First-principles data

PBE gives Mn3Al [#223] a theoretical band gap of 0.00 eV.